double perovskite Sr2MgMoO6 [I4/m, No. 87], missing Mg atom
functional: r²SCAN with HSE06 band edges
remark: further charges may be stable
unpaired electrons (charge +4): 0.00
unpaired electrons (charge +3): 1
unpaired electrons (charge +2): 0.00
unpaired electrons (charge -2): 0.00

NdEr3S6 [P21/m], F on S's site, site 2e at 0.48 0.25 0.11
functional: r²SCAN with HSE06 band edges
remark: further charges may be stable; 4f levels left out
transition level above valence band (+1/0): 1.76 eV
transition level below conduction band (+1/0): 0.04 eV

C10H14Cl2N4O7P2 [C2/c, No. 15], self-trapped hole (STH)
functional: r²SCAN+rVV10
trapping energy: 0.47 eV
level above valence band: 1.09 eV
distortion energy: 0.62 eV
hopping barrier: 0.47 eV

Ca3(BO3)2 [R-3c], interstitial H, in the growth that favours it most
functional: r²SCAN with HSE06 band edges
formation energy with Fermi level at valence band top (charge +1): -1.36 eV
formation energy with Fermi level at valence band top (charge -1): 5.85 eV

Ag2HgGeSeS3 [Cm, No. 8], (110) face, a half-occupied layer of Hg termination above Se, from the bulk band edges
functional: HSE
electron affinity: 4.85 eV

Ga2Al4O9 [P-3c1, No. 165], (0001) face, Al termination above 3 O and Al, from the bulk band edges
functional: HSE
ionization energy: 7.52 eV

MgCd4S5 [I-4, No. 82], Li atom occupying a Cd lattice site, in the growth environment that most promotes this defect
functional: r²SCAN+rVV10 with HSE06 band edges
formation energy with Fermi level in mid gap: 0.45 eV

wakefieldite (YVO4), Cl atom occupying an O lattice site
functional: r²SCAN with HSE06 band edges
remark: further charges may be stable
zero phonon line (hole capture at charge 0): 3.25 eV
relaxation energy (hole capture at charge 0): 0.95 eV
mean phonon energy (hole capture at charge 0): 77 meV
lower bound on the Huang Rhys factor (hole capture at charge 0): 12.4
classical barrier to nonradiative capture (hole capture at charge 0): 1.38 eV
emission peak if radiative (hole capture at charge 0): 2.29 eV